DFT results

According to r2SCAN ΔSCF, a Ga atom (with a share of the trapped electrons; neighbours O at 1.82, 1.87 and 1.93 Å; nearest metal Ga at 2.34 Å; 4.9 Å from the defect) at interstitial H (charge -1; as a hydroxyl; nearest metals Ga at 2.4 Å, Zn at 2.5 Å, Zn at 2.6 Å, Zn at 2.7 Å and Ga at 2.9 Å) in amorphous indium gallium zinc oxide with an atomic ratio of In:Ga:Zn = 1:3:6 (remark: not checked against measurements; a learned potential made the glass; metals trap two of the electrons, and in HSE06 such forms are almost never as stable as charge +1; includes a lasting rearrangement of the glass; without the cell's charged background, about 0.2 eV higher per unit of positive charge) has a Ga 2p XPS binding energy shift vs. the mean over Ga atoms in the defect-free film of -0.48 eV. According to r2SCAN ΔSCF on r2SCAN+rVV10 geometries, an O atom (in CH3O3S; bonded to S) of the adsorbed product of the step OH* + MeSO3H → O3SMe* + H2O on α-cristobalite SiO$_2$(101) surface with 4.9 single silanol groups per nm² (coverage = 0.61/nm2) (remark: its lab check passed, but had no case like this; the product may have lower forms) has an O 1s core ionization energy (relative to the vacuum level of the surface with no adsorbate, calibrated using one experimental peak) of 538.21 eV, an O 1s core-level shift with respect to the substrate line of 0.24 eV, an initial-state part of BE(O 1s) − BE(substrate O 1s) of 0.08 eV and an O 1s XPS shift due to final-state effects, measured from the substrate's own peak of 0.16 eV. According to r2SCAN with HSE06 band edges, Ru substituting for Si (Ru$_{\mathrm{Si}}$) in 4H-silicon carbide (Wyckoff 2b site with 4 C neighbours, mean distance 1.89 Å, under the most favourable growth conditions, Δμ_Ru = -0.73 eV and Δμ_Si = -0.59 eV relative to the elemental phases) (remark: not checked against measurements) has a defect formation energy ΔH$_D$,q (q = +2, E$_F$ = E$_V$) of 2.94 eV, a defect formation energy ΔH$_D$,q (q = +1, E$_F$ = E$_V$) of 3.23 eV, a defect formation energy ΔH$_D$,q (q = 0, E$_F$ = E$_V$) of 4.15 eV, a defect formation energy ΔH$_D$,q (q = -1, E$_F$ = E$_V$) of 6.97 eV, a defect formation energy ΔH$_D$,q (q = -2, E$_F$ = E$_V$) of 10.31 eV and a formation energy ΔE$_f$ with the Fermi level at the center of the bandgap of 4.15 eV. At the transition-state theory on RPBE with r2SCAN+rVV10's prefactor level, isolated Ir(ads) on biaxially strained Cu(111) (ε = −3%, compressive) (remark: not checked against measurements; only a scale, as the barrier is under 3 kT) shows a jump rate per path along the easiest diffusion direction at 250 °C of 2e+11 s⁻¹ and a jump rate per path along the easiest diffusion direction at 400 °C of 3.3e+11 s⁻¹. According to r2SCAN+rVV10, a C atom (in C13H17HfO; bonded to 3 H and C; 3.8 Å above the adsorbate-free surface's top heavy atom) of the adsorbed product of the step Si-H* + Hf(MeCp)2Me(OMe) → Si-Hf(MeCp)2(OMe)* + CH4 on Si(100)-(2×1) with two H atoms per dimer, one at each end (coverage = 0.85/nm2) (remark: the product may have lower forms) has a d(C–H) of 1.09 Å and a C-C bond distance of 1.49 Å. According to DFT-LDA, B-substituted wurtzite AlN (8.33% cation-site substitution) ((0001) film, +2% biaxial strain, one Al$_{44}$B$_4$N$_{48}$ SQS, single-domain) (remark: not checked against measurements) has an elastic constant C$_{11}$ of 374 GPa, an elastic constant C$_{12}$ of 119 GPa, an elastic constant C$_{13}$ of 116 GPa, an elastic constant C$_{33}$ of 323 GPa and an elastic constant C$_{44}$ of 128 GPa. According to ωB97X-D3(BJ), gaseous MoMeF5⁻ (doublet, anion of: pentafluoro(methyl)molybdenum) has a Mo partial atomic charge (Hirshfeld) of 0.83 e, a net Hirshfeld charge on the Me ligand of -0.27 e, a minimum Hirshfeld charge on a single F atom of -0.36 e, a most positive fluorine Hirshfeld atomic charge of -0.27 e, an unpaired spin population on molybdenum from Hirshfeld analysis of 0.83 and a Hirshfeld spin population on the methyl ligand of 0.01. At the CCSD(T)//ωB97X-D3(BJ) level, the gas-phase dipolar dissociation e⁻ + MoCl(CO) → MoCl⁻ + CO⁺ + e⁻ (remark: not checked against measurements; a ground state's spin is unsure) shows a thermochemical threshold at 0 K of 14.18 eV. At the PBE0-D3(BJ)//ωB97X-D3(BJ) level, the gas-phase dissociative electron attachment e⁻ + CH2FBr → CHFBr⁻ + H (remark: not checked against measurements) shows a thermochemical threshold at 0 K of 2.87 eV. According to r2SCAN+rVV10//rev-vdW-DF2, H$_2$O* + O* → 2 OH* on the Pt(111) surface (remark: not checked against measurements) has a reaction energy for separately adsorbed reactants and products of 0.60 eV. At the RPBE//rev-vdW-DF2 level, SiHCl$_3$ adsorbate on Mo$_5$Si$_3$(110), Si-terminated (remark: the same calculation in rev-vdW-DF2 missed its lab check) shows a chemisorption or physisorption energy (negative if bound) of 0.36 eV and a formation energy (gas-phase references: HCl, SiH$_4$, H$_2$) of -1.78 eV. At the GGA-PBEsol level, Nd/F co-substituted rutile TiO$_2$ (1 Ti-site Nd and 1 O-site F per 8 f.u.) (most stable of the configurations tested, unstressed P1 structure, axes as in ideal rutile with a ≤ b) (remark: not checked against measurements; the rutile cell is partly reconstructed; the cell is polar, so this may be a frozen ferroelectric's response; undoped rutile TiO2 comes out much too soft; includes local shifts around the defects) shows an ionic polarisation (point-charge model, formal valences) of 5.7 μC/cm2. According to GGA-PBEsol, Y-substituted wurtzite GaN (8.33% cation-site substitution) ((0001) film, 0% biaxial strain, one Ga$_{44}$Y$_4$N$_{48}$ SQS, single-domain) (remark: not checked against measurements) has an elastic constant C$_{11}$ of 305 GPa, an elastic constant C$_{12}$ of 129 GPa, an elastic constant C$_{13}$ of 104 GPa, an elastic constant C$_{33}$ of 313 GPa and an elastic constant C$_{44}$ of 81 GPa. According to scalar-relativistic PBE0, an isolated pair of neutral F and W atoms (lowest electronic state found, relative to the separate atoms) (remark: not checked against measurements) has an interatomic potential at 0.2 Å of 10379.8 eV, an interatomic potential at 0.25 Å of 6367.9 eV, an interatomic potential at 0.3 Å of 4113.0 eV, an interatomic potential at 0.35 Å of 2729.8 eV, an interatomic potential at 0.4 Å of 1877.0 eV and an interatomic potential at 0.45 Å of 1332.5 eV. According to r²SCAN, layered hexagonal phase of GaN containing calcium at 8.33% and germanium at 8.33% of the cation sites, constrained to stay flat (zero pressure, one Ga$_{40}$Ca$_4$Ge$_4$N$_{48}$ SQS) (remark: not checked against measurements) has an energy relative to the wurtzite phase of 430.9 meV per formula unit. According to r²SCAN, an In atom (with a share of the trapped electrons; neighbours O at 2.10, 2.12 and 2.15 Å; nearest metal Ga at 3.12 Å; 1.69 Å from the defect) at an O vacancy (charge 0; the missing O was bonded to 3 In and 1 Ga; nearest metals In at 1.7 Å, In at 2.2 Å, Ga at 2.2 Å, In at 2.3 Å and Ga at 3.5 Å) in amorphous InGaZnO4 (remark: not checked against measurements; a learned potential made the glass; it may ionize in a larger cell; with the core hole its sign may differ) has an In 1s BE shift (initial state only) vs. mean In BE of the defect-free film of 0.19 eV and a ΔE$_B$(In 1s, initial state) with respect to the same site in the defect-free cell of 0.31 eV.